Simulation summary

α-cristobalite SiO2(101) with 4.9 Si-CH3 per nm² and adsorbed CF4, non-dissociative adsorption, θ = 0.61 nm⁻² by r2SCAN+rVV10 => shortest nonbonded distance from adsorbate F to surface H 2.57 Å, largest change in C-F bond length on adsorption 0.002 Å